Simulation summary

Compound, Theory, Remark, W–V pair migration energy along [1-10] (Mo sites) [eV], W–V pair migration energy along [11-4] (Mo sites) [eV], Migration energy of the W interstitial or interstitialcy along [1-10] [eV], Migration energy of the W interstitial or interstitialcy along [11-4] [eV]
W diffusion along a Σ9 symmetric tilt grain boundary in bcc Mo with (221) boundary plane and [1-10] tilt axis, RPBE, the same calculation in r2SCAN missed its lab check, 1.55, 2.08, 0.91, 2.39